crystal & symmetry & system & functional & remark & quadrupolar coupling constant of ⁹¹Zr [MHz] \\
\hline
m-ZrO2 & - & interstitial H next to substitutional Nb on the Zr site, charge +1, spin 1/2, about C1 symmetry, nucleus: Zr with 7 O at 2.05 to 2.26 Å, 3.54 Å from the atom with the most spin & r²SCAN on HSE06 geometries & not checked against measurements & -21.8 \\
ordered Hf0.5Zr0.5O2 & Pc & O vacancy next to substitutional La on the Hf site, polar orthorhombic phase, Hf and Zr in alternate (001) planes, charge -2, spin 1/2, on the O site with 2 Hf and 1 Zr at a mean 2.11 Å, about C1 symmetry, nucleus: Zr with 7 O at 2.04 to 2.33 Å, 6.19 Å from the atom with the most spin & DD-PBE0 on HSE06 geometries & not checked against measurements & 35.8 \\